Calculated properties

We ran PBE0-D3(BJ) on the gas-phase reaction SiCl3(Me-amd) → SiCl2(Me-amd) + Cl (Me-amd: N,N'-dimethylacetamidinato) and found that its interatomic distance from silicon to the chlorine atom of the leaving ligand in the reactant is 2.117 angstrom, its sum of Wiberg-Mayer bond orders to the leaving ligand is 0.74, its relaxed force constant of the breaking bond is 198 N/m, its net Bader charge on the leaving group in the reactant is -0.77 e and its vertical electronic dissociation energy (unrelaxed fragments) is 469 kJ mol⁻¹.

When the gas-phase reaction SiF2Cl2 → SiF2Cl + Cl is calculated with PBE0-D3(BJ), the interatomic distance from silicon to the chlorine atom of the leaving ligand in the reactant is 2.007 angstrom, the sum of Wiberg-Mayer bond orders to the leaving ligand is 0.95, the relaxed force constant of the breaking bond is 332 N/m, the net Bader charge on the leaving group in the reactant is -0.74 e and the vertical electronic dissociation energy (unrelaxed fragments) is 476 kJ mol⁻¹.

We ran PBE0-D3(BJ) on the gas-phase reaction SiCl3 → SiCl2 + Cl and found that its interatomic distance from silicon to the chlorine atom of the leaving ligand in the reactant is 2.043 angstrom, its sum of Wiberg-Mayer bond orders to the leaving ligand is 0.97, its relaxed force constant of the breaking bond is 277 N/m, its net Bader charge on the leaving group in the reactant is -0.73 e and its vertical electronic dissociation energy (unrelaxed fragments) is 306 kJ mol⁻¹.

We ran PBE0-D3(BJ) on the gas-phase reaction SiCl3(OH) → SiCl2(OH) + Cl and found that its interatomic distance from silicon to the chlorine atom of the leaving ligand in the reactant is 2.031 angstrom, its sum of Wiberg-Mayer bond orders to the leaving ligand is 0.89, its relaxed force constant of the breaking bond is 295 N/m, its net Bader charge on the leaving group in the reactant is -0.76 e and its vertical electronic dissociation energy (unrelaxed fragments) is 464 kJ mol⁻¹.